First-principles data

| formula | symmetry | functional | result |
|---|---|---|---|
| C24H24F6PS16 | P-1 | r²SCAN+rVV10 | imaginary dielectric function ε_2 (interband only) at 3 eV 1.2; imaginary dielectric function ε_2 (interband only) at 5 eV 1.9 |
| HfNiGe2 | P4/nmm | r²SCAN | imaginary dielectric function ε_2 (interband only) at 0.5 eV 90; imaginary dielectric function ε_2 (interband only) at 0.75 eV 63; imaginary dielectric function ε_2 (interband only) at 1 eV 57; imaginary dielectric function ε_2 (interband only) at 1.25 eV 35; imaginary dielectric function ε_2 (interband only) at 1.5 eV 25; imaginary dielectric function ε_2 (interband only) at 2 eV 19 |
| La2Pt6GaSi | Pmmn | r²SCAN | imaginary dielectric function ε_2 (interband only) at 3 eV 11; imaginary dielectric function ε_2 (interband only) at 5 eV 7.3 |
| Pt6ZnBi | P4/mmm | r²SCAN | imaginary dielectric function ε_2 (interband only) at 3 eV 22; imaginary dielectric function ε_2 (interband only) at 5 eV 6.7 |
| V2WCr | P4/mmm | r²SCAN | imaginary dielectric function ε_2 (interband only) at 3 eV 25; imaginary dielectric function ε_2 (interband only) at 5 eV 14 |
| Y6InGe2Te3 | C2/m | r²SCAN+rVV10 | imaginary dielectric function ε_2 (interband only) at 3 eV 9.4; imaginary dielectric function ε_2 (interband only) at 5 eV 9.0 |
| BaMg2AgAu | I4mm | r²SCAN | imaginary dielectric function ε_2 (interband only) at 0.5 eV 65; imaginary dielectric function ε_2 (interband only) at 0.75 eV 60; imaginary dielectric function ε_2 (interband only) at 1 eV 50; imaginary dielectric function ε_2 (interband only) at 1.25 eV 29; imaginary dielectric function ε_2 (interband only) at 1.5 eV 19; imaginary dielectric function ε_2 (interband only) at 2 eV 10 |
| ScZr5N6 | C2/m | r²SCAN | imaginary dielectric function ε_2 (interband only) at 0.5 eV 139; imaginary dielectric function ε_2 (interband only) at 0.75 eV 25; imaginary dielectric function ε_2 (interband only) at 1 eV 8.5; imaginary dielectric function ε_2 (interband only) at 1.25 eV 3.9; imaginary dielectric function ε_2 (interband only) at 1.5 eV 2.0; imaginary dielectric function ε_2 (interband only) at 2 eV 0.78 |
| Y2CoCuC | P4/mmm | r²SCAN | imaginary dielectric function ε_2 (interband only) at 3 eV 11; imaginary dielectric function ε_2 (interband only) at 5 eV 6.2 |
| Cu8Ga | I4/mmm | r²SCAN | imaginary dielectric function ε_2 (interband only) at 3 eV 7.0; imaginary dielectric function ε_2 (interband only) at 5 eV 6.5 |
| PdAgAu2 | Fm-3m | r²SCAN | imaginary dielectric function ε_2 (interband only) at 3 eV 8.9; imaginary dielectric function ε_2 (interband only) at 5 eV 4.6 |
| Pd4PtAu7 | P-3m1 | r²SCAN | imaginary dielectric function ε_2 (interband only) at 3 eV 9.7; imaginary dielectric function ε_2 (interband only) at 5 eV 4.9 |
| Hf3SiC | Cmcm | r²SCAN | imaginary dielectric function ε_2 (interband only) at 3 eV 13; imaginary dielectric function ε_2 (interband only) at 5 eV 9.4 |
| Mg4IrPt3 | P4/mmm | r²SCAN | imaginary dielectric function ε_2 (interband only) at 3 eV 8.3; imaginary dielectric function ε_2 (interband only) at 5 eV 5.1 |
| Zr3Cu4Zn4 | Immm | r²SCAN | imaginary dielectric function ε_2 (interband only) at 0.5 eV 91; imaginary dielectric function ε_2 (interband only) at 0.75 eV 59; imaginary dielectric function ε_2 (interband only) at 1 eV 40; imaginary dielectric function ε_2 (interband only) at 1.25 eV 31; imaginary dielectric function ε_2 (interband only) at 1.5 eV 27; imaginary dielectric function ε_2 (interband only) at 2 eV 18 |
| Zr4NiGa3 | Pmm2 | r²SCAN | imaginary dielectric function ε_2 (interband only) at 3 eV 11; imaginary dielectric function ε_2 (interband only) at 5 eV 8.0 |
| MnPt5Ag2 | I4/mmm | r²SCAN | imaginary dielectric function ε_2 (interband only) at 0.5 eV 101; imaginary dielectric function ε_2 (interband only) at 0.75 eV 78; imaginary dielectric function ε_2 (interband only) at 1 eV 52; imaginary dielectric function ε_2 (interband only) at 1.25 eV 42; imaginary dielectric function ε_2 (interband only) at 1.5 eV 33; imaginary dielectric function ε_2 (interband only) at 2 eV 22 |
| PtBi4 | C2/c | r²SCAN+rVV10 | imaginary dielectric function ε_2 (interband only) at 3 eV 17; imaginary dielectric function ε_2 (interband only) at 5 eV 5.7 |
| CaLaPt | Amm2 | r²SCAN | imaginary dielectric function ε_2 (interband only) at 3 eV 8.1; imaginary dielectric function ε_2 (interband only) at 5 eV 6.6 |
| LaFeBN | P4/nmm | r²SCAN | imaginary dielectric function ε_2 (interband only) at 3 eV 9.5; imaginary dielectric function ε_2 (interband only) at 5 eV 5.5 |
| La2RhIn6Sn2 | P4/mmm | r²SCAN | imaginary dielectric function ε_2 (interband only) at 0.5 eV 90; imaginary dielectric function ε_2 (interband only) at 0.75 eV 53; imaginary dielectric function ε_2 (interband only) at 1 eV 44; imaginary dielectric function ε_2 (interband only) at 1.25 eV 36; imaginary dielectric function ε_2 (interband only) at 1.5 eV 29; imaginary dielectric function ε_2 (interband only) at 2 eV 21 |
| MgAg6Zn6 | Immm | r²SCAN | imaginary dielectric function ε_2 (interband only) at 0.5 eV 86; imaginary dielectric function ε_2 (interband only) at 0.75 eV 55; imaginary dielectric function ε_2 (interband only) at 1 eV 38; imaginary dielectric function ε_2 (interband only) at 1.25 eV 41; imaginary dielectric function ε_2 (interband only) at 1.5 eV 39; imaginary dielectric function ε_2 (interband only) at 2 eV 22 |
| In2GaSn3 | Cmmm | r²SCAN | imaginary dielectric function ε_2 (interband only) at 3 eV 5.8; imaginary dielectric function ε_2 (interband only) at 5 eV 1.2 |
| PdPt7Ge2Bi2 | I4/mmm | r²SCAN | imaginary dielectric function ε_2 (interband only) at 0.5 eV 96; imaginary dielectric function ε_2 (interband only) at 0.75 eV 60; imaginary dielectric function ε_2 (interband only) at 1 eV 49; imaginary dielectric function ε_2 (interband only) at 1.25 eV 41; imaginary dielectric function ε_2 (interband only) at 1.5 eV 32; imaginary dielectric function ε_2 (interband only) at 2 eV 19 |